U4BC3 [C2/m], temperature: 1600 by PET-OMat -> difference between the largest and the smallest expansion along the cell's axes, from 300 K to 1600 K, in dynamics under a universal potential 2.7 10⁻⁶/K